Calculated properties

According to DD-PBE0 on HSE06 geometries, a zinc-for-silicon substitution in zincblende SiC (3C polytype, 0 charge state, S = 1, approximately C_3v symmetry) has a net spin on all the C atoms of 1.75 electrons, a net spin on all the Si atoms of 0.10 electrons and a net spin on all the Zn atoms of 0.16 electrons. At the HSE06 hybrid DFT level, C on O's site next to Nb on Hf's site in monoclinic HfO2 (P21/c) (charge -2, spin 1/2, on the O site with 4 Hf at a mean 2.20 Å, about C1 symmetry) shows a net spin on all the C atoms of 0.00 electrons, a net spin on all the Hf atoms of 0.07 electrons, a net spin on all the Nb atoms of 0.75 electrons and a net spin on all the O atoms of 0.18 electrons. At the r2SCAN on HSE06 geometries level, C on O's site next to Sn on In's site in bixbyite In2O3 (Ia-3) (charge 0, spin 1/2, on the In site with 6 O at a mean 2.18 Å, about C1 symmetry) shows a net spin on all the C atoms of 0.70 electrons, a net spin on all the In atoms of 0.06 electrons, a net spin on all the O atoms of 0.24 electrons and a net spin on all the Sn atoms of 0.00 electrons. At the HSE06 hybrid DFT level, C on Si's site next to interstitial K in alpha-quartz SiO2 (P3221) (charge 0, spin 1/2, about C1 symmetry) shows a net spin on all the C atoms of 0.67 electrons, a net spin on all the K atoms of 0.00 electrons, a net spin on all the O atoms of 0.30 electrons and a net spin on all the Si atoms of 0.03 electrons. According to HSE06 hybrid DFT, substitutional cobalt in C (Fd-3m, No. 227) (q = -2, S = 3/2, approximately T_d symmetry) has a net spin on all the C atoms of 0.97 electrons and a net spin on all the Co atoms of 2.02 electrons. At the r2SCAN on HSE06 geometries level, C on O's site next to Si on Hf's site in HfZrO4 (Pc) (polar orthorhombic phase, Hf and Zr in alternate (001) planes, charge +1, spin 1/2, on the O site with 2 Hf and 1 Zr at a mean 2.11 Å, about C1 symmetry) shows a net spin on all the C atoms of 0.75 electrons, a net spin on all the Hf atoms of 0.01 electrons, a net spin on all the O atoms of 0.21 electrons, a net spin on all the Si atoms of 0.03 electrons and a net spin on all the Zr atoms of 0.01 electrons.